Simulation summary

bare W(110), etch step CF4(g) → CF2 (on 1 W) + 2 F (each on 1 W) (CF4 breaking its C-F bond), 1.13 nm² cell by rev-vdW-DF2//r2SCAN+rVV10 (remark: not checked against measurements) -> adsorption energy before reaction (negative if bound) -0.13 eV, reaction energy (from the separated reactants to the product) -2.58 eV
β-phase Si3N4(0001) with surface group densities of 6.0 nm⁻² (NH2) and 6.0 nm⁻² (NH), reaction N-H* + TaCl5 → N-TaCl4* + HCl (first ligand exchange), 1.50 nm² cell by RPBE//r2SCAN+rVV10 (remark: not checked against measurements) -> adsorption energy before reaction (negative if bound) -0.06 eV
H/Si(100)-(2×1) with one H at each end of every dimer, reaction Si-H* + WCl5 → Si-WCl4* + HCl (ligand exchange on a hydrogen-ended surface), 1.18 nm² cell by HSE06-D3(BJ)//r2SCAN+rVV10 (remark: not checked against measurements) -> adsorption energy before reaction (negative if bound) -1.06 eV, reaction energy (from the separated reactants to the separated products) -0.51 eV, reaction energy (from the separated reactants to the adsorbed products, before desorption) -0.50 eV, desorption energy of the gaseous product -0.01 eV
hydroxylated cubic bixbyite Y2O3(111) with 3.1 bridging OH groups per nm², reaction O-Y(MeCp)2* + H2O → O-Y(MeCp)(OH)* + MeCpH (co-reactant's ligand exchange; following O-H* + Y(MeCp)3 → O-Y(MeCp)2* + MeCpH; the grafted Y is bonded to one O and one OH of the surface), 1.94 nm² cell by rev-vdW-DF2//r2SCAN+rVV10 (remark: not checked against measurements) -> adsorption energy before reaction (negative if bound) -0.96 eV, reaction energy (from the separated reactants to the separated products) 0.21 eV, reaction energy (from the separated reactants to the separated products, at the best site found) -0.55 eV, reaction energy (from the separated reactants to the adsorbed products, before desorption) -0.25 eV, desorption energy of the gaseous product 0.46 eV
amorphous Si2N2O with 1.7 NH2, 3.4 OH and 3.4 NH per nm², etch step (*NH)(*O)SiF2 + HCl(g) → (*O)SiClF2···*NH2 (HCl adding across the Si-N back bond; once the site has reacted with 1 HF), at the Si that starts bonded to F at 1.58, F at 1.60, O at 1.62 and N at 1.68 Å, 1.18 nm² cell by RPBE//r2SCAN+rVV10 (remark: not checked against measurements; a proton is already shared or passed in the adsorbed state; one patch of a glass that a learned potential made; one site of one small amorphous model; the surface is metastable, as it has a lower form) -> adsorption energy before reaction (negative if bound) -0.41 eV
hydroxylated wurtzite ZnO(10-10), with 3.0 terminal OH, 3.0 bridging OH and 3.0 H2O per nm², reaction O-H* + Ta(NMe2)5 → O-Ta(NMe2)4* + HNMe2 (first ligand exchange), 1.34 nm² cell by r2SCAN+rVV10 (remark: not checked against measurements) -> adsorption energy before reaction (negative if bound) -1.10 eV, reaction energy (from the separated reactants to the separated products) -0.43 eV, reaction energy (from the separated reactants to the separated products, at the best site found) -1.55 eV, reaction energy (from the separated reactants to the adsorbed products, before desorption) -1.38 eV, desorption energy of the gaseous product 0.95 eV
α-cristobalite SiO2(101) with 4.9 single silanols per nm², reaction O-SiH(NMe2)2* + Me2NNH2 → O-SiH(NMe2)(NHNMe2)* + HNMe2 (co-reactant's ligand exchange; following O-H* + SiH(NMe2)3 → O-SiH(NMe2)2* + HNMe2; the grafted Si is bonded to one O of the surface), 1.63 nm² cell by r2SCAN+rVV10 (remark: not checked against measurements) -> adsorption energy before reaction (negative if bound) -1.07 eV, reaction energy (from the separated reactants to the separated products) -0.03 eV, reaction energy (from the separated reactants to the separated products, at the best site found) -0.21 eV, reaction energy (from the separated reactants to the adsorbed products, before desorption) -0.75 eV, desorption energy of the gaseous product 0.72 eV
clean Ge(111)-(2×2) adatom reconstruction, reaction Si3H8(g) → Si3H7* + H* (dissociative adsorption; Si3H7 goes to the Ge rest atom and H to the Ge adatom) at an adatom and the nearest rest atom (bare Ge and bare Ge), 1.66 nm² cell by r2SCAN+rVV10 (remark: not checked against measurements) -> adsorption energy before reaction (negative if bound) -0.46 eV, reaction energy (from the separated reactants to the product) -1.21 eV
α-Al2O3(0001) hydroxylated to 15.3 bridging OH/nm², reaction O-H* + Y(MeCp)3 → O-Y(MeCp)2* + MeCpH (first ligand exchange), 1.37 nm² cell by RPBE//r2SCAN+rVV10 (remark: not checked against measurements; a ligand has slipped in that state) -> adsorption energy before reaction (negative if bound) 1.53 eV
clean InP(001)-2×4 with mixed dimers, reaction GeH4(g) → GeH3* + H* (dissociative adsorption; GeH3 goes to the In atom and H to the P atom) at the two atoms of one dimer (bare In and bare P), 2.77 nm² cell by r2SCAN+rVV10 (remark: not checked against measurements) -> adsorption energy before reaction (negative if bound) -0.33 eV, reaction energy (from the separated reactants to the product) -0.89 eV
(100) surface of Si0.5Ge0.5 in the 2×1 reconstruction with one H at each end of every dimer, etch step (*GeH)(*Si)2Si(OH) + H2O(g) → (*Si)2Si(OH)2 + *GeH2 (H2O breaking the Si-Ge dimer bond), at the Si that starts bonded to O at 1.66, Si at 2.35, Si at 2.36 and Ge at 2.47 Å, whose 2.47 Å bond breaks, 1.22 nm² cell by r2SCAN+rVV10 (remark: not checked against measurements; one random arrangement of the alloy) -> adsorption energy before reaction (negative if bound) -0.51 eV
GaF3(01-12) (5-fold-coordinated site), ligand transfer F* + SiHCl(CH3)2 → H* + SiFCl(CH3)2, which hands H to a top Ga atom (originally bonded to 5 F), 2.01 nm² cell by HSE06-D3(BJ)//r2SCAN+rVV10 (remark: not checked against measurements) -> adsorption energy before reaction (negative if bound) -1.09 eV, reaction energy (from the separated reactants to the separated products) -0.17 eV, reaction energy (from the separated reactants to the adsorbed products, before desorption) -0.75 eV, desorption energy of the gaseous product 0.58 eV
clean InN(0001)-2×2 with In adatoms, reaction B(C2H5)3(g) → B(C2H5)2* + C2H5* (dissociative adsorption; B(C2H5)2 goes to the In adatom and C2H5 to the In rest atom) at an adatom and the nearest rest atom (bare In and bare In), 1.30 nm² cell by r2SCAN+rVV10 (remark: not checked against measurements; its electronic state is in doubt; the path was followed in a higher electronic state; the surface has already gained unpaired spins) -> adsorption energy before reaction (negative if bound) -0.76 eV
bare bixbyite Sc2O3(111), ligand transfer O* + Hacac → O-H* + acac*, which hands acac to a top Sc atom (originally bonded to 5 O), 1.67 nm² cell by rev-vdW-DF2//r2SCAN+rVV10 (remark: not checked against measurements) -> adsorption energy before reaction (negative if bound) -1.30 eV, reaction energy (from the separated reactants to the product) -1.85 eV, reaction energy (from the separated reactants to the product, in the surface's lowest form found) -2.20 eV
clean GaN(0001) 2x2, Ga adatom model, reaction B(C2H5)3(g) → B(C2H5)2* + C2H5* (dissociative adsorption; B(C2H5)2 goes to the Ga adatom and C2H5 to the Ga rest atom) at an adatom and the nearest rest atom (bare Ga and bare Ga), 1.05 nm² cell by ωB97M-V//r2SCAN+rVV10 (remark: not checked against measurements) -> adsorption energy before reaction (negative if bound) -1.03 eV, reaction energy (from the separated reactants to the product) -0.76 eV
GaAs(110), with one OH on each top Ga and one H on each top As, reaction O-H* + SiH3(NiPr2) → O-SiH3* + HNiPr2 (first ligand exchange), 1.35 nm² cell by RPBE//r2SCAN+rVV10 (remark: not checked against measurements) -> adsorption energy before reaction (negative if bound) 0.30 eV, reaction energy (from the separated reactants to the separated products) -0.70 eV, reaction energy (from the separated reactants to the adsorbed products, before desorption) -0.08 eV, desorption energy of the gaseous product -0.61 eV
fluorinated monoclinic ZrO2(-111), with 18.0 F per nm², ligand transfer F* + SnCl4 → Cl* + SnFCl3, which hands Cl to a top Zr atom (originally bonded to 5 F and 3 O), 1.33 nm² cell by ωB97M-V//r2SCAN+rVV10 (remark: not checked against measurements; the starting site has a lower form; the surface is metastable, as it has a lower form) -> adsorption energy before reaction (negative if bound) -0.59 eV, reaction energy (from the separated reactants to the adsorbed products, before desorption) -0.05 eV
alpha-AlF3 (01-12), 5-fold coordinated site, ligand transfer F* + Al(C2H5)3 → C2H5* + AlF(C2H5)2, which hands C2H5 to a top Al atom (originally bonded to 5 F), 1.92 nm² cell by ωB97M-V//r2SCAN+rVV10 (remark: not checked against measurements) -> adsorption energy before reaction (negative if bound) -2.23 eV, reaction energy (from the separated reactants to the adsorbed products, before desorption) -1.43 eV, reaction energy (from the separated reactants to the separated products, in the surface's lowest form found) 0.36 eV
β-ZrF4(100) with one added ZrF4 unit, ligand transfer F* + AlCl3 → Cl* + AlFCl2, which hands Cl to the added Zr atom (originally bonded to 6 F), 1.54 nm² cell by RPBE//r2SCAN+rVV10 (remark: not checked against measurements) -> adsorption energy before reaction (negative if bound) -0.18 eV, reaction energy (from the separated reactants to the separated products) 0.12 eV, reaction energy (from the separated reactants to the adsorbed products, before desorption) 0.55 eV, desorption energy of the gaseous product -0.43 eV
bare cubic TaN(100), distorted, etch step O2(g) → 2 O (each on 1 Ta) (O2 breaking its O-O bond), 1.54 nm² cell by r2SCAN+rVV10 (remark: not checked against measurements; the ideal slab's distortion is peculiar to this cell) -> adsorption energy before reaction (negative if bound) -4.08 eV, reaction energy (from the separated reactants to the product) -8.49 eV
CuCl (110), ligand transfer Cl* + HCOOH → HCOO* + HCl, which hands HCOO to a top Cu atom (originally bonded to 3 Cl), 1.60 nm² cell by r2SCAN+rVV10 (remark: not checked against measurements; the whole slab distorted, so it may not be the real surface) -> adsorption energy before reaction (negative if bound) -0.69 eV, reaction energy (from the separated reactants to the separated products) 0.51 eV, reaction energy (from the separated reactants to the adsorbed products, before desorption) 0.23 eV, desorption energy of the gaseous product 0.28 eV
clean GaP(110) surface, reaction AsH2C(CH3)3(g) → AsHC(CH3)3* + H* (dissociative adsorption; AsHC(CH3)3 goes to the Ga atom and H to the P atom) at two bonded surface atoms (bare Ga and bare P), 1.25 nm² cell by RPBE//r2SCAN+rVV10 (remark: not checked against measurements) -> adsorption energy before reaction (negative if bound) -0.12 eV, reaction energy (from the separated reactants to the product) -0.18 eV